DFT results

Formula	System	Functional	Result
product complex of the gas-phase protolysis Pt(MeCp)(CH3)3 + HCOOH → Pt(HCOO)(CH3)3 + MeCpH	singlet; MeCpH: 1-methylcyclopentadiene	ωB97X-D3(BJ)	S − S(separated reactants) at 298 K and 1 bar -186.1 J/(mol K); q_Hirshfeld (first reactant fragment) 0.33 e
reactant complex of the gas-phase reaction Ru(C2H5)Cp(CO) + Si(OH)(CH3)(OSiH3)2 → RuH(OSi(CH3)(OSiH3)2)(C2H5)Cp(CO)	singlet; second reactant: a molecular model of a silanol beside a methyl; surface modeled: a low-k organosilicate	ωB97X-D3(BJ)	S − S(separated reactants) at 298 K and 1 bar -207.4 J/(mol K); q_Hirshfeld (first reactant fragment) 0.13 e
reactant complex of the gas-phase abstraction Rh(MeCp)(chd) + H → Rh(cyclo[C(CH2)CHCHCHCH])(chd) + H2	doublet; chd: 1,3-cyclohexadiene	ωB97X-D3(BJ)	S − S(separated reactants) at 298 K and 1 bar -89.3 J/(mol K); length of the additional Rh-H bond between the two reactants 1.56 Å; bond order (Mayer) of the additional Rh···H bonding interaction between the reactants 0.87; q_Hirshfeld (first reactant fragment) 0.10 e; net spin population on the first reactant fragment 0.98
the product complex of the gas-phase protolysis Rh(CH2CHCH2)3 + HI → Rh(CH2CHCH2)2I + CH3CHCH2	singlet	ωB97X-D3(BJ)	S − S(separated reactants) at 298 K and 1 bar -145.9 J/(mol K); q_Hirshfeld (first reactant fragment) 0.30 e
complex between the products ReF5 and HF of the gas-phase ReF6 + H abstraction reaction	triplet state	ωB97X-D3(BJ) (ωB97X-V for some structures)	S − S(separated reactants) at 298 K and 1 bar -68.9 J/(mol K)
the product complex of the gas-phase ligand exchange IrF6 + AlH(CH3)2 → IrHF5 + Al(CH3)2F	quartet	ωB97X-D3(BJ)	S − S(separated reactants) at 298 K and 1 bar -123.4 J/(mol K); length of the shorter additional bond between the reactants (F-Al) 1.78 Å; F–Al Mayer bond order (shorter extra bond linking the reactants) 0.70; length of the longer additional bond between the reactants (F-Al) 1.92 Å; Mayer bond order of the longer additional F-Al bond between the two reactants 0.48; q_Hirshfeld (first reactant fragment) -0.50 e
reactant complex (RC) for the ligand-exchange reaction SiH3N(CH3)2 + BH3 → SiH4 + BH2N(CH3)2 in the gas phase	multiplicity = 1	ωB97X-D3(BJ)	S − S(separated reactants) at 298 K and 1 bar -163.7 J/(mol K); q_Hirshfeld (first reactant fragment) 0.38 e
encounter complex in the gas-phase protolytic reaction of InCl3 with N2H4 yielding In(NH2NH)Cl2 and HCl	multiplicity = 1	ωB97X-D3(BJ)	S − S(separated reactants) at 298 K and 1 bar -143.4 J/(mol K); q_Hirshfeld (first reactant fragment) -0.27 e
an intermediate of the gas-phase ligand exchange HfF4 + Al(CH3)3 → Hf(CH3)F3 + Al(CH3)2F	singlet, with both the old and the new bonds	ωB97X-D3(BJ)	S − S(separated reactants) at 298 K and 1 bar -168.7 J/(mol K); q_Hirshfeld (first reactant fragment) -0.09 e
reactant complex of the gas-phase oxygen transfer MoCp2 + N2O → MoOCp2 + N2	triplet state	ωB97X-D3(BJ)	S − S(separated reactants) at 298 K and 1 bar -124.6 J/(mol K); q_Hirshfeld (first reactant fragment) -0.02 e; net spin population on the first reactant fragment 1.99
encounter complex in the gas-phase protolytic reaction of NbI5 with CH3OH yielding Nb(CH3O)I4 and HI	multiplicity = 1	ωB97X-D3(BJ)	S − S(separated reactants) at 298 K and 1 bar -151.6 J/(mol K); q_Hirshfeld (first reactant fragment) -0.14 e
intermediate in the gas-phase ligand-exchange reaction RhCl(CO)2 + SiH(CH3)3 → RhH(CO)2 + SiCl(CH3)3	S = 0, has the new Rh–H bond and the Rh–Cl bond to be cleaved, lacks the other reacting bonds	ωB97X-D3(BJ)	S − S(separated reactants) at 298 K and 1 bar -168.1 J/(mol K); length of the additional Rh-Si bond between the two reactants 2.33 Å; bond order (Mayer) of the additional Rh···Si bonding interaction between the reactants 0.90; q_Hirshfeld (first reactant fragment) 0.00 e
reactant complex of the gas-phase oxidative addition Ru(acac)2(CO) + NH3 → RuH(acac)2(NH2)(CO)	singlet; acac: acetylacetonate	ωB97X-D3(BJ)	S − S(separated reactants) at 298 K and 1 bar -137.7 J/(mol K); q_Hirshfeld (first reactant fragment) -0.25 e
the product complex of the gas-phase ligand exchange Al(CH3)2Cl + SiH2Cl2 → Al(CH3)Cl2 + SiH2ClCH3	singlet	ωB97X-D3(BJ)	S − S(separated reactants) at 298 K and 1 bar -166.9 J/(mol K); length of the additional Al-Cl bond between the two reactants 2.45 Å; bond order (Mayer) of the additional Al···Cl bonding interaction between the reactants 0.42; q_Hirshfeld (first reactant fragment) -0.02 e
reactant complex of the gas-phase protolysis TiCpCl3 + HCOOH → Ti(HCOO)CpCl2 + HCl	multiplicity = 1	ωB97X-D3(BJ)	S − S(separated reactants) at 298 K and 1 bar -162.5 J/(mol K); q_Hirshfeld (first reactant fragment) 0.02 e
entrance-channel complex of the gas-phase Al(CH3)3 + Si(NH2)4 → Al(CH3)2(NH2) + Si(CH3)(NH2)3 reaction	singlet; second reactant: a molecular model of an amino group; surface modeled: silicon nitride	ωB97X-D3(BJ)	S − S(separated reactants) at 298 K and 1 bar -167.9 J/(mol K); q_Hirshfeld (first reactant fragment) -0.29 e